First-principles data

With PBEsol, we obtain for CaAuLi (Imm2, #44) (at 6 GPa) a density of states within about 0.2 eV of the Fermi energy of 0.461 states/eV per atom.
With LDA, we obtain for strontium diphosphate (Sr$_{2}$P$_{2}$O$_{7}$) (C2/m, #12) a CBM effective mass of 0.50 m₀.